DFT results

At the r2SCAN level, Hf4Fe3Ir in Pmmm, #47 shows an average volume per atom of 16 Å3/atom.

At the r2SCAN level, Ir-193 Moessbauer spectrometry of TiMoIr6 in P-6m2, #187 shows a mean IS (vs. metallic Ir) of 0.62 mm/s.

At the r²SCAN+rVV10 shifted to the HSE06 gap level, C6H6KNaO7 in P-1, #2 shows a photon energy hν at the 1 per micron onset of direct absorption of 6.65 eV, a calculated onset–gap separation (E_onset − E_gap) of 0.16 eV, a photon energy hν at the 10 per micron onset of direct absorption of 7.33 eV, a coefficient of direct absorption for 589 nm light of 0.00 per μm and an ideal PCE at 0.5 μm absorber thickness (direct transitions only) of 0.0 %.

According to HSE06, C14H30CoN2O16 in P-1, #2 has a calculated direct gap E_g^dir of 4.00 eV.

At the r2SCAN level, Y5IrZn4 in P4/mmm shows a bulk modulus B of 75 GPa.

At the r2SCAN level, ZnInGaO4 in Cmcm shows an energy spacing of the two uppermost valence bands of 0.07 eV.

According to r2SCAN, PrIr2B2 in Fddd, #70 has an ε_2^inter(0.5 eV) of 50, an ε_2^inter(0.75 eV) of 23, an ε_2^inter(1 eV) of 14, an ε_2^inter(1.25 eV) of 9.6, an ε_2^inter(1.5 eV) of 9.9 and an ε_2^inter(2 eV) of 11.

At the r2SCAN level, ThRu2Ge2 in I4/mmm, #139 shows a thorium electric field gradient (V_zz) of -34.1 ×10²¹ V/m², a η of the EFG at Th of 0.00, an absolute value of eQV_zz/h at the thorium nucleus of 2564 MHz, a highest-frequency Th NQR line of 769 MHz, a ruthenium electric field gradient (V_zz) of 0.55 ×10²¹ V/m² and a η of the EFG at Ru of 0.00.

At the r²SCAN+rVV10 level, C7H6N6O2 in P-1 shows a minimum hydrogen–nitrogen bond distance d_min of 1.02 Å, a minimum carbon–hydrogen bond distance d_min of 1.08 Å, a minimum oxygen–nitrogen bond distance d_min of 1.22 Å, a closest N–N contact distance of 1.27 Å, a minimum carbon–nitrogen bond distance d_min of 1.33 Å and a closest C–C contact distance of 1.38 Å.

According to r2SCAN, SrPd3As2 in C2/m, #12 has a Bader partial charge averaged over Sr sites of 1.42 e, a Bader partial charge averaged over Pd sites of -0.23 e and a Bader partial charge averaged over As sites of -0.37 e.

At the r2SCAN level, ScAg2In in P63/mmc, #194 shows an unscreened plasma energy of the conduction electrons of 4.08 eV, a lowest of the three principal unscreened plasma energies of 3.29 eV, a lowest plasmon frequency of 10.75 eV, an α_s (opaque sample) of 44 %, a light transmittance τ_v of a 10 nm layer of 26 % and a bandwidth of hyperbolic dispersion of 0.00 eV.

At the r2SCAN level, MgNiP in Pnma, #62 shows a resistivity–mean free path product along the worst axis of 37.8 ×10⁻¹⁶ Ω m².